Calculated properties

crystal & space group & theory & remark & result \\
\hline
cubic ordered MgHf0.25Zr0.75RhGa & P-43m & PBEsol & doubtful: the k-mesh, or the interpolation on it, may be too coarse & reflectivity at 589 nm 48.03 %; refractive index at a wavelength of 589 nm 3.341; extinction coefficient k at 589 nm 2.621 \\
monoclinic SrAs3 & C2/m & OFR2 & - & reflectivity at 589 nm 40.81 %; refractive index at a wavelength of 589 nm 4.114; extinction coefficient k at 589 nm 1.285; refractive index at a wavelength of 193 nm 1.392; extinction coefficient k at 193 nm 2.230 \\
ZnHgV2O7 & C2 & PBEsol & doubtful: two programs disagree under PBEsol & reflectivity at 589 nm 22.93 %; extinction coefficient k at 193 nm 1.537 \\
monoclinic KAlSeS & C2 & HSE06+BSE & - & reflectivity at 589 nm 13.42 %; refractive index at a wavelength of 589 nm 2.156 \\